DFT results

compound	symmetry	system	method	remark	result
zinc-blende GaAs	F-43m	interstitial C, charge +1, C2v symmetry	HSE06 at r2SCAN's lattice	-	length of the C–Ga bond at the defect center in a supercell of 64 lattice sites with single-k-point sampling 1.887 Å
the gas-phase protolysis RhF6 + HCOOH → Rh(HCOO)F5 + HF	-	-	transition-state theory with Eckart tunneling on ωB97M-V//ωB97X-D3(BJ)	this method missed its lab check on rates; another path may be far faster	log₁₀ of the rate coefficient in cm³ molecule⁻¹ s⁻¹ at 100 °C in the high-pressure limit -22.9; log₁₀ of the rate coefficient in cm³ molecule⁻¹ s⁻¹ at 200 °C in the high-pressure limit -20.7; log₁₀ of the rate coefficient in cm³ molecule⁻¹ s⁻¹ at 300 °C in the high-pressure limit -19.3; log₁₀ of the rate coefficient in cm³ molecule⁻¹ s⁻¹ at 400 °C in the high-pressure limit -18.3
amorphous GaZnO_x (Ga/Zn = 5/1)	-	O atom (bonded to 2 Ga and 1 Zn at 1.82 to 1.99 Å), defect-free, quenched sample 5	LAK on r2SCAN geometries	such values missed their lab check; a learned potential made the glass	¹⁷O quadrupole coupling constant (C_Q) 5.25 MHz
Zr adatom on a free-standing 1H-MoSe2 monolayer with two neighbouring V_Se2 column vacancies, top and bottom Se missing in each	-	at the transition state for passing through	r2SCAN+rVV10	-	magnitude of z relative to the sheet midplane 0.80 Å; Bader charge on the Zr atom 1.44 e; site-projected moment of Zr (Hirshfeld scheme) 0.20 μ_B; total magnetic moment 0.0 μ_B; shortest Zr–Mo interatomic distance 2.45 Å; shortest Zr–Se interatomic distance 2.72 Å